formula  symmetry  system  functional  result  experimental value
KSr2BiO5  Immm  -  r²SCAN  density 5.46 g/cm³; energy above competing phases 7 meV/atom; cohesive energy 4.41 eV/atom  -
Se2Te  P-3m1  -  r2SCAN+rVV10  volume 27.4 Å³ per atom  -
S4SiZn2  I-4  temperature: 300  r²SCAN  lattice thermal conductivity along c at 300 K by the Boltzmann equation in r2SCAN 10.50 W/(m K); rise in the lattice thermal conductivity in r2SCAN at 300 K with one isotope of each element 2.8 %  -
AsSc4Te3  P63/mmc  -  r2SCAN+rVV10  density 5.53 g/cm³; energy above competing phases 3 meV/atom; cohesive energy 4.89 eV/atom; states at Fermi level 0.55 per eV per atom  -
Ba3O2  I41md  -  r2SCAN+rVV10  net magnetic moment 0.00 μB per atom  -
spinel MgRh2O4  Fd-3m  -  HSE06  calculated band gap 3.10 eV  -
MgGeP2  I-42d  -  r2SCANh, of the electrons alone, at long wavelengths  birefringence 0.090; refractive index 2.814  -
NbBe2  Fd-3m  -  r2SCAN+rVV10  formation energy -0.21 eV per atom  formation enthalpy -0.2111 eV/atom (298.15 K)
AlNaP2S6  Fdd2  (110) surface plane  r²SCAN  ionization potential 5.95 eV  -
defect chalcopyrite Al2Se4Zn  -  -  ensemble Monte Carlo (on r2SCAN's valleys corrected by HSE06)  fall of the electrons' velocity between the field of its maximum and twice that field 17 %; maximum drift velocity of electrons 1.48 10⁷ cm/s; field at which electrons reach 90% of their maximum velocity 43 kV/cm; electron mobility along the field by Monte Carlo 490 cm²/(V s); mean energy of electrons at 100 kV/cm 0.301 eV; mean velocity of electrons over their first 50 nm at 100 kV/cm 1.92 10⁷ cm/s  -
α-O4SrU  -  temperature: 300, mass of: U, mass: 87.6  Boltzmann equation in r2SCAN, with U's mass set to 87.6  mean lattice thermal conductivity at 300 K by the Boltzmann equation in r2SCAN, with one element's mass changed 9.38 W/(m K); lattice thermal conductivity in its best direction at 300 K by the Boltzmann equation in r2SCAN, with one element's mass changed 10.69 W/(m K); lattice thermal conductivity in its worst direction at 300 K by the Boltzmann equation in r2SCAN, with one element's mass changed 8.73 W/(m K); ratio of the best direction's lattice thermal conductivity to the worst's at 300 K by the Boltzmann equation in r2SCAN, with one element's mass changed 1.23; mean lattice thermal conductivity with one isotope of each element at 300 K by the Boltzmann equation in r2SCAN, with one element's mass changed 9.41 W/(m K); mean width of the phonons, as a share of their frequency, at 300 K by the Boltzmann equation in r2SCAN, with one element's mass changed 1.83 %  -
FeLi3O12V4  C2  -  r2SCAN+U  calculated band gap 1.47 eV  -